Calculated properties

BaAcScZrO6 [C2/m]
functional: HSE06
band gap by HSE06: 5.07 eV